Computed values

| crystal | space group | case | theory | remark | result |
|---|---|---|---|---|---|
| bixbyite In2O3 | - | aluminum in an interstitial position, charge +3, no free-carrier scattering, 1e20 defects/cm³ | PBEsol (partly with r²SCAN force constants) + T-matrix and Boltzmann transport | the same calculation in r2SCAN missed its lab check on dopants that give free carriers; the defect's scattering is probably a little low | mean defect-induced phonon scattering rate at 0.5 THz 0.29 ns⁻¹; mean defect-induced phonon scattering rate at 1 THz 6.9 ns⁻¹; mean defect-induced phonon scattering rate at 1.5 THz 73 ns⁻¹; mean defect-induced phonon scattering rate at 2 THz 99 ns⁻¹; mean defect-induced phonon scattering rate at 3 THz 140 ns⁻¹; mean defect-induced phonon scattering rate at 4 THz 140 ns⁻¹ |
| gaseous MoCl2(NH2)3 | - | - | PBE0-D3(BJ) | - | dipole moment 1.87 D; E_HOMO -6.73 eV; theoretical HOMO-LUMO separation 3.83 eV; vibrational zero-point energy 213.7 kJ/mol; standard entropy S° at 298 K 397 J/(mol K); harmonic wavenumber of the most intense infrared absorption 538 cm^-1 |
| dissociative ionization of gaseous CF3O into COF2 + F⁺ + 2 e⁻ by electron impact | - | parent molecule: trifluoromethoxy radical | ωB97M-V//ωB97X-D3(BJ) | not checked against measurements | thermodynamic threshold (T = 0 K) 18.51 eV |
| intermetallic SrNiIn4 | No. 63 | r2SCAN structure, axes a < c < b | r2SCAN | - | ρ₀λ product along a (constant mean free path approximation) 12.0 ×10⁻¹⁶ Ω m²; b-axis ρ₀λ figure of merit in the constant-mean-free-path approximation 23.4 ×10⁻¹⁶ Ω m²; ρ₀λ product along c (constant mean free path approximation) 17.4 ×10⁻¹⁶ Ω m²; ρ_0λ from the directionally averaged conductivity in the constant-mean-free-path approximation 16.3 ×10⁻¹⁶ Ω m² |
| OH/H-terminated Si0.5Ge0.5(100) (OH on Si and H on Ge in each dimer, alternating sides of the row) | - | etch step (*Ge)(*GeH)(*Si)Si(OH) + H2O(g) → (*Ge)(*GeH)Si(OH)2 + *SiH (H2O breaking the Si-Si back bond), at the Si that starts bonded to O at 1.66, Si at 2.36, Ge at 2.40 and Ge at 2.47 Å, whose 2.36 Å bond breaks, 1.22 nm² cell | HSE06-D3(BJ)//r²SCAN+rVV10 | its k-points omit Γ, so the gap may be too wide; one random arrangement of the alloy | theoretical band gap of the thin slab before the reaction step, including surface states 1.89 eV; highest occupied orbital energy of the initial slab on the absolute vacuum scale -4.99 eV; slab LUMO energy vs. vacuum before the reaction step -3.10 eV; theoretical thin-slab energy gap at the reaction saddle point, taking surface states into account 1.71 eV; theoretical band gap of the thin slab with adsorbed products, including surface states 2.05 eV |
| bare Ir(111) | - | surface Ir atom (bonded to 9 Ir, and to Ta of the adsorbate; level with the adsorbate-free surface's top heavy atom) beside intact adsorbed TaCl5, coverage 0.98 per nm² | r²SCAN+rVV10 | - | smallest bond length d(Ir–Ir) 2.68 angstrom; longest Ir–Ir bond length 2.81 angstrom; Ir(surface)-Ta(adsorbate) bond distance 2.51 angstrom |
| gaseous WCl3(NH2)⁺ | - | cation of: amidotrichlorotungsten | ωB97M-V//ωB97X-D3(BJ) | - | multiplicity of the electronic ground state 2 |
| a single Ru adatom at a B step (with a triangular microfacet), with Mn in every third site of its edge, of Ru(0001) | - | - | transition-state theory on PBEsol | the same calculation in r2SCAN+rVV10 missed its lab check on barriers; a lower route may have been missed; functionals disagree on its spin; the added element's arrangement is assumed | intralayer hop rate per path on the terrace, 25 °C 1.0 s⁻¹; intralayer hop rate per path on the terrace, 100 °C 350 s⁻¹; intralayer hop rate per path on the terrace, 250 °C 260000 s⁻¹; intralayer hop rate per path on the terrace, 400 °C 1e+07 s⁻¹ |
| YAl3N4 (yttrium aluminum nitride) | No. 8 | substitutional fluorine impurity at the nitrogen site, an ordered alloy, on the 2a site with 4 Al neighbours at a mean 2.02 Å | r2SCAN | this charge state isn't settled | minimum F–Al interatomic distance in charge state +2 1.96 angstrom; fluorine displacement from the lattice site in the +2 charge state 0.46 angstrom; minimum F–Al interatomic distance in charge state 0 1.95 angstrom; fluorine displacement from the lattice site in the 0 charge state 1.11 angstrom |
| In-Ga-O in the amorphous phase (In:Ga at. ratio 1:1) | - | O atom (bonded to 1 In and 2 Ga; 2.64 Å from the defect) at an O vacancy holding one H (charge +1; as H on metal; the missing O was bonded to 3 In and 1 Ga; nearest metals Ga at 1.9 Å, In at 2.2 Å, In at 2.5 Å, In at 2.8 Å and In at 3.2 Å) | r2SCAN | not checked against measurements; a learned potential made the glass; without the cell's charged background, about 0.2 eV higher per unit of positive charge; with the core hole its sign may differ | initial-state O 1s core-level binding energy shift relative to the O average in the defect-free film 0.08 eV; O 1s binding energy shift in the initial-state approximation, relative to the same atom without the defect 0.08 eV |
| one O2 molecule on unsupported monolayer h-BN containing a four-vacancy cluster (one N site and its three first neighbors) with substitutional O at its 6 edge sites | - | at the transition state for passing through | RPBE-D3(0) on r²SCAN+rVV10 geometries | - | total magnetic moment μ_tot (spin contribution) 2 μ_B |
| aqueous [SnCl(OH)3(H2O)2] | - | octahedral, singlet | ωB97M-V/SMD//B3LYP-D4 with 12 explicit outer waters | - | total charge on the outer waters from IAO population analysis 0.00 e |
| 4-layer WS2 slab in the AbA CaC AbA BaB configuration | - | sites lettered from the bottom, anions in capitals | optB86b-vdW | not checked against measurements | VBM relative to the vacuum level above -5.374 eV; CBM energy referenced to the top-surface vacuum level -4.222 eV |
| adsorbed atomic H on Si-terminated CoSi2(111) precovered with 8.1 × 10¹⁴ Cl atoms/cm² | - | 1.12 nm² cell | rev-vdW-DF2 | this method missed its lab check on clean surfaces; the surface itself rearranges | formation energy with H2(g) as the reference state -0.19 eV; ΔΔE_ads vs. clean surface (positive = weaker binding) 0.17 eV |
| amorphous Al2O3 with 7.2 OH per nm² | - | reaction [C6H5S]* + MoO2Cl2 → Cl* + [C6H5S]MoO2Cl at a full inhibitor layer of benzenethiol (bound by PhSH + OH* → C6H5S* + H2O; 2.7 per nm²), 1.11 nm² cell | r²SCAN+rVV10 | not checked against measurements; from a constrained structure, not a true saddle; one patch of a glass that a learned potential made; the slab has a lower form | transition-state energy referenced to the reactants at infinite separation -0.96 eV; E_TS − E_IS, with the adsorbed state as initial state (IS) 0.25 eV |
| gaseous GaH2(OiPr)⁻ | - | doublet, anion of: dihydrido(isopropoxo)gallium | ωB97X-D3(BJ) | - | shortest Ga–H bond length (central atom to ligand) 1.617 angstrom; longest Ga–H distance from the central atom to a ligand 1.630 angstrom; Ga-O internuclear distance 1.895 angstrom; hydrogen–gallium–hydrogen angle 115 deg; angle H-Ga-O 106 deg |
| wurtzite GaN with Si on 6.25% of the cation sites and compensating vacancies on 2.08% of the cation sites | - | stress-free, one quasi-random Ga44Si3N48 cell | HSE06 | this method missed its lab check | theoretical energy gap (counting any defect levels) 2.24 eV |
| dried a-SiO2 slab with a free OH coverage of 1.4 nm⁻² and strained Si exposed at the surface | - | F atom (in F5W; bonded to W; one of 5 alike) of reacted WF6 (split into F5W (on O) and F (on Si)), coverage 0.69 per nm² | r²SCAN on r²SCAN+rVV10 geometries | one small patch, and a learned potential made the glass; the surface is metastable, as it has a lower form; other products may be lower; less sure, as electrons probably drifted into a level that the hole pulls down | final-state Bader charge of F, including the core-hole charge 0.07 e; increase in the adsorbate's Bader electron population with the core hole (an overestimate of the charge transfer) 0.20 |
| bare Mo(110) versus amorphous Si3N4 with 4.3 NH2 and 4.3 NH per nm² | - | initial uptake of tetrakis(dimethylamido)molybdenum after the inhibitor acetic acid (100 Pa; a layer with a one-molecule gap in each cell wherever it stays), precursor at 10 Pa | transition-state theory on rev-vdW-DF2//r²SCAN+rVV10 (no better than guessing on published processes) | this method missed its lab check on sticking probabilities; first steps on ideal surfaces, not a film's selectivity; one patch of a glass that a learned potential made; the limits are for a further step that takes 1 s or no time; the reference surface relaxed to a lower form; the slab has a lower form; this approach missed its lab check on selectivity; uptake on Si3N4 may be too low | lower limit of log10 r_uptake(Mo(110)) − log10 r_uptake(Si3N4) at 150 °C 20.6; upper limit of log10 of the uptake rate on Mo(110) over that on Si3N4 at 150 °C 22.4 |
| amorphous InGaZnO4 of low density (5.24 g/cm³) | - | O atom (neighbours Zn at 1.95 Å (which has 4 O), Ga at 1.96 Å (4 O), In at 2.11 Å (5 O), In at 2.26 Å (6 O); 2.46 Å from the defect) at interstitial H (charge -1; as H on metal; nearest metals Ga at 1.6 Å, Ga at 1.8 Å, Ga at 2.6 Å, Zn at 2.7 Å and Zn at 3.4 Å) | r2SCAN | not checked against measurements; a learned potential made the glass; usually not the lowest form at this charge; without the cell's charged background, about 0.2 eV higher per unit of positive charge; with the core hole its sign may differ | initial-state O 1s core-level binding energy shift relative to the O average in the defect-free film -0.33 eV; O 1s binding energy shift in the initial-state approximation, relative to the same atom without the defect -0.43 eV |
| Zn vacancy with added 2 H near the interface of amorphous HfO2 on amorphous InGaZn4O7 | - | 2.2 Å into the amorphous InGaZn4O7 from interface 1 | HSE06 | one site in one model; shallow levels aren't counted; the passivant doesn't stay bonded at the defect; the defect moves or rebonds away from this site; includes a wider rearrangement of the stack | stable charge state at the VBM of amorphous InGaZn4O7 4 e; q(E_F = E_CBM), a-InGaZn4O7 0.00 e |
| CH3CCH2 adsorbed on Si-terminated C49-TiSi2(021) (axes a < c < b) | - | - | optB88-vdW//rev-vdW-DF2 | the same calculation in rev-vdW-DF2 missed its lab check | E_f (vs. CH4(g), H2(g)) 2.22 eV |
| Mo(CH2CHCH2)(a) → Mo(CH2CCH2)(a) + H(a) on the Mo(321) facet | - | - | harmonic transition-state theory on RPBE//rev-vdW-DF2 | - | log10 of the rate constant of the forward reaction in s⁻¹ at 200 °C 3.7; log10 of the rate constant of the forward reaction in s⁻¹ at 300 °C 5.4; log10 of the rate constant of the forward reaction in s⁻¹ at 400 °C 6.5; log10 of the reverse rate coefficient in s⁻¹ per surface site at 300 °C, for unit coverages of the reacting species 3.8 |
| gaseous Y(SiH3)3 | - | name: tris(silyl)yttrium | B2GP-PLYP-D3(BJ)//ωB97X-D3(BJ) | not checked against measurements | vertical ionisation energy (VIE) 8.35 eV; IE_ad (rearranged cation structure) 6.43 eV; vertical first electron affinity 1.53 eV; electron affinity E(optimized neutral) − E(optimized anion) 1.73 eV; vertical detachment energy (VDE) of the anion 1.83 eV |